Simulation summary

the reaction Co(Me-amd)2(g) + 2 SiH4(g) → CoSi2(s) + 2 CH3NC(CH3)NCH2(g) + 5 H2(g), Me-amd: N,N'-dimethylacetamidinate by RPBE//rev-vdW-DF2 (remark: this method missed its lab check, putting depositions too far uphill) -> electronic reaction energy ΔEr 0.07 eV, ΔG at 200 °C with each gas at 1 bar -2.51 eV, ΔG at 300 °C with each gas at 1 bar -2.95 eV, ΔG at 400 °C with each gas at 1 bar -3.41 eV
the reaction WOCl4(g) → W(s) + 2 Cl2(g) + 1/2 O2(g) by RPBE//rev-vdW-DF2 (remark: this method missed its lab check, putting depositions too far uphill) -> electronic reaction energy ΔEr 7.20 eV, ΔG at 200 °C with each gas at 1 bar 6.21 eV, ΔG at 300 °C with each gas at 1 bar 6.02 eV, ΔG at 400 °C with each gas at 1 bar 5.83 eV
ruthenium film growth reaction Ru(PF3)5(g) + 5 N2O(g) → Ru(s) + 5 POF3(g) + 5 N2(g) by r2SCAN+rVV10//rev-vdW-DF2 (remark: this method missed its lab check, putting depositions too far uphill) -> electronic reaction energy ΔEr -14.18 eV, ΔG at 200 °C with each gas at 1 bar -17.22 eV, ΔG at 300 °C with each gas at 1 bar -17.78 eV, ΔG at 400 °C with each gas at 1 bar -18.34 eV
the reaction Rh(C2H4)2(acac)(g) + 1/2 CH3CH2OH(g) → Rh(s) + 3/2 CH2CO(g) + 2 C2H4(g) + C2H2(g) + CO(g) + 5/2 H2(g), acac: acetylacetonate by RPBE//rev-vdW-DF2 (remark: this method missed its lab check, putting depositions too far uphill) -> electronic reaction energy ΔEr 5.79 eV, ΔG at 200 °C with each gas at 1 bar 0.24 eV, ΔG at 300 °C with each gas at 1 bar -0.72 eV, ΔG at 400 °C with each gas at 1 bar -1.69 eV
the reaction 10/13 Al3Ta(s) + Ta(CH3)3Cl2(g) → 0.4103 Al4C3(s) + 23/13 TaC(s) + 1/3 [AlCl3]2(g) + 9/2 H2(g) by rev-vdW-DF2 (remark: this method missed its lab check, putting depositions too far uphill) -> electronic reaction energy ΔEr -2.24 eV, ΔG at 200 °C with each gas at 1 bar -4.82 eV, ΔG at 300 °C with each gas at 1 bar -5.19 eV, ΔG at 400 °C with each gas at 1 bar -5.57 eV
reaction Ni(EtCp)2(g) + 2 SiH4(g) → NiSi2(s) + 2 EtCpH(g) + 3 H2(g), EtCpH: 1-ethylcyclopentadiene by optB88-vdW//rev-vdW-DF2 (remark: this method missed its lab check, putting depositions too far uphill) -> electronic reaction energy ΔEr -2.01 eV, ΔG at 200 °C with each gas at 1 bar -3.03 eV, ΔG at 300 °C with each gas at 1 bar -3.24 eV, ΔG at 400 °C with each gas at 1 bar -3.47 eV
reaction 3 MoCl4(g) + SiCl4(g) + 8 H2(g) → Mo3Si(s) + 16 HCl(g) by optB88-vdW//rev-vdW-DF2 (remark: this method missed its lab check, putting depositions too far uphill) -> electronic reaction energy ΔEr 4.46 eV, ΔG at 200 °C with each gas at 1 bar 1.98 eV, ΔG at 300 °C with each gas at 1 bar 1.44 eV, ΔG at 400 °C with each gas at 1 bar 0.92 eV
reaction 3 Ir(C2H4)2Cp(g) + 5/2 Si2H6(g) → Ir3Si5(s) + 3 CpH(g) + 6 C2H4(g) + 6 H2(g) by optB88-vdW//rev-vdW-DF2 (remark: this method missed its lab check, putting depositions too far uphill) -> electronic reaction energy ΔEr -5.94 eV, ΔG at 200 °C with each gas at 1 bar -12.10 eV, ΔG at 300 °C with each gas at 1 bar -13.30 eV, ΔG at 400 °C with each gas at 1 bar -14.49 eV
deposition reaction IrH(CO)4 + 2 O2 → Ir + 4 CO2 + 1/2 H2 (solid Ir, all other species gaseous) by rev-vdW-DF2 (remark: this method missed its lab check, putting depositions too far uphill) -> electronic reaction energy ΔEr -10.18 eV, ΔG at 200 °C with each gas at 1 bar -10.60 eV, ΔG at 300 °C with each gas at 1 bar -10.70 eV, ΔG at 400 °C with each gas at 1 bar -10.81 eV
reaction TaBr5(g) + 9 SiH2I2(g) → TaSi2(s) + 9/2 SiI4(g) + 5/2 SiBr2(g) + 9 H2(g) by rev-vdW-DF2 (remark: this method missed its lab check, putting depositions too far uphill) -> electronic reaction energy ΔEr 1.60 eV, ΔG at 200 °C with each gas at 1 bar -1.47 eV, ΔG at 300 °C with each gas at 1 bar -2.03 eV, ΔG at 400 °C with each gas at 1 bar -2.60 eV
reaction Mo((CH3)3CN)2(N(CH3)2)2(g) + 3/4 NH3(g) → Mo(s) + 5/2 CH3C(CH3)NH(g) + 2 HN(CH3)2(g) + 1/4 CH3CN(g) by rev-vdW-DF2 (remark: this method missed its lab check, putting depositions too far uphill) -> electronic reaction energy ΔEr 1.93 eV, ΔG at 200 °C with each gas at 1 bar -0.64 eV, ΔG at 300 °C with each gas at 1 bar -1.14 eV, ΔG at 400 °C with each gas at 1 bar -1.63 eV
reaction Sc(Me-amd)Cp2(g) + 4 Al(CH3)3(g) → Al3Sc(s) + AlCp(g) + CpH(g) + CH3NCCH2(g) + 6 C2H4(g) + HCN(g) + 7 H2(g), Me-amd: N,N'-dimethylacetamidinate by RPBE//rev-vdW-DF2 (remark: this method missed its lab check, putting depositions too far uphill) -> electronic reaction energy ΔEr 11.59 eV, ΔG at 200 °C with each gas at 1 bar 3.60 eV, ΔG at 300 °C with each gas at 1 bar 2.23 eV, ΔG at 400 °C with each gas at 1 bar 0.87 eV
the reaction WOCl4(g) + 7 SiHCl3(g) → WSi2(s) + 4 SiCl4(g) + SiCl3OH(g) + 6 HCl(g) by optB88-vdW//rev-vdW-DF2 (remark: this method missed its lab check, putting depositions too far uphill) -> electronic reaction energy ΔEr 1.83 eV, ΔG at 200 °C with each gas at 1 bar 0.37 eV, ΔG at 300 °C with each gas at 1 bar 0.07 eV, ΔG at 400 °C with each gas at 1 bar -0.23 eV
reaction NbI5(g) + 2 SiCl4(g) + 13/2 H2(g) → NbSi2(s) + 8 HCl(g) + 5 HI(g) by optB88-vdW//rev-vdW-DF2 (remark: this method missed its lab check, putting depositions too far uphill) -> electronic reaction energy ΔEr 8.51 eV, ΔG at 200 °C with each gas at 1 bar 5.69 eV, ΔG at 300 °C with each gas at 1 bar 5.12 eV, ΔG at 400 °C with each gas at 1 bar 4.57 eV
reaction 2 NiCp2(g) + 1/2 Si2Cl6(g) + 7/2 H2(g) → Ni2Si(s) + 4 CpH(g) + 3 HCl(g) by rev-vdW-DF2 (remark: this method missed its lab check, putting depositions too far uphill) -> electronic reaction energy ΔEr -1.28 eV, ΔG at 200 °C with each gas at 1 bar -1.99 eV, ΔG at 300 °C with each gas at 1 bar -2.19 eV, ΔG at 400 °C with each gas at 1 bar -2.37 eV
net ALD reaction TiCl4(g) + 4 SiH3CH3(g) → TiSi2(s) + 4 CH4(g) + 4 H2(g) + 2 SiCl2(g) by RPBE//rev-vdW-DF2 (remark: this method missed its lab check, putting depositions too far uphill) -> electronic reaction energy ΔEr 1.64 eV, ΔG at 200 °C with each gas at 1 bar -1.05 eV, ΔG at 300 °C with each gas at 1 bar -1.60 eV, ΔG at 400 °C with each gas at 1 bar -2.15 eV
reaction Co(iPr-dad)2(g) + 37/2 AlH(CH3)2(g) → CoAl(s) + 35/2 AlH2(CH3)(g) + 21/2 CH3CCH(g) + 4 HCN(g) + 14 H2(g), iPr-dad: 1,4-diisopropyl-1,4-diazabutadiene by optB88-vdW//rev-vdW-DF2 (remark: this method missed its lab check, putting depositions too far uphill) -> electronic reaction energy ΔEr 40.45 eV, ΔG at 200 °C with each gas at 1 bar 18.50 eV, ΔG at 300 °C with each gas at 1 bar 14.94 eV, ΔG at 400 °C with each gas at 1 bar 11.41 eV
reaction 1/2 CoSi(s) + SiH2I2(g) → 1/2 CoSi2(s) + 1/2 SiI4(g) + H2(g) by rev-vdW-DF2 (remark: not checked against measurements) -> electronic reaction energy ΔEr -0.20 eV, ΔG at 200 °C with each gas at 1 bar -0.38 eV, ΔG at 300 °C with each gas at 1 bar -0.41 eV, ΔG at 400 °C with each gas at 1 bar -0.44 eV
reaction 2 Co(CO)3(NO)(g) + 1/2 Si2Cl6(g) + 13/2 H2(g) → Co2Si(s) + 6 CO(g) + 3 HCl(g) + 2 NH3(g) + 2 H2O(g) by RPBE//rev-vdW-DF2 (remark: this method missed its lab check, putting depositions too far uphill) -> electronic reaction energy ΔEr -0.33 eV, ΔG at 200 °C with each gas at 1 bar -2.80 eV, ΔG at 300 °C with each gas at 1 bar -3.43 eV, ΔG at 400 °C with each gas at 1 bar -4.03 eV
the reaction 2 Rh(C2H4)2Cp(g) + 9 AlH3(N(CH3)3)(g) → Rh2Al9(s) + 2 CpH(g) + 9 N(CH3)3(g) + 4 C2H4(g) + 25/2 H2(g) by r2SCAN+rVV10//rev-vdW-DF2 (remark: this method missed its lab check, putting depositions too far uphill) -> electronic reaction energy ΔEr -4.33 eV, ΔG at 200 °C with each gas at 1 bar -14.84 eV, ΔG at 300 °C with each gas at 1 bar -16.90 eV, ΔG at 400 °C with each gas at 1 bar -18.96 eV
reaction 1.321 NbSi2(s) + NbCl5(g) → 0.4643 Nb5Si3(s) + 5/4 SiCl4(g) by optB88-vdW//rev-vdW-DF2 (remark: this method missed its lab check, putting depositions too far uphill) -> electronic reaction energy ΔEr -0.53 eV, ΔG at 200 °C with each gas at 1 bar -0.59 eV, ΔG at 300 °C with each gas at 1 bar -0.60 eV, ΔG at 400 °C with each gas at 1 bar -0.61 eV
the reaction RhCp(CO)2(g) + 17/14 Al(CH3)3(g) + 1/2 H2(g) → RhAl(s) + 3/14 Al(CH3)2Cp(g) + CpH(g) + 2 CO(g) + 15/7 CH4(g) by RPBE//rev-vdW-DF2 (remark: this method missed its lab check, putting depositions too far uphill) -> electronic reaction energy ΔEr -1.66 eV, ΔG at 200 °C with each gas at 1 bar -3.00 eV, ΔG at 300 °C with each gas at 1 bar -3.27 eV, ΔG at 400 °C with each gas at 1 bar -3.54 eV
reaction IrH(PF3)4(g) + 2 SiH3Cl(g) → IrSi(s) + 4 PF3(g) + SiCl2(g) + 7/2 H2(g) by optB88-vdW//rev-vdW-DF2 (remark: this method missed its lab check, putting depositions too far uphill) -> electronic reaction energy ΔEr 1.91 eV, ΔG at 200 °C with each gas at 1 bar -2.21 eV, ΔG at 300 °C with each gas at 1 bar -2.98 eV, ΔG at 400 °C with each gas at 1 bar -3.74 eV
reaction Ir(CH2CHCHCH2)Cp(g) → Ir(s) + 25/4 C(s) + 11/4 CH4(g) by r2SCAN+rVV10//rev-vdW-DF2 (remark: this method missed its lab check, putting depositions too far uphill) -> electronic reaction energy ΔEr -5.40 eV, ΔG at 200 °C with each gas at 1 bar -6.39 eV, ΔG at 300 °C with each gas at 1 bar -6.57 eV, ΔG at 400 °C with each gas at 1 bar -6.75 eV